V2Si4O13 (C2), element: Li by r2SCAN+U → computed band gap once filled with Li 1.33 eV